DFT results

1. CuIn2PSe2 [I-4m2, tetragonal], at 600 K: r2SCAN+rVV10 frequency below which heat is carried in 100 nm grains (50%) 41 cm-1, frequency below which heat is carried in 100 nm grains (90%) 94 cm-1
2. BaCo2(AsO4)2 (barium cobalt arsenate) [R-3, rhombohedral], at 300 K: r2SCAN+U frequency below which heat is carried in 100 nm grains (50%) 73 cm-1, frequency below which heat is carried in 100 nm grains (90%) 231 cm-1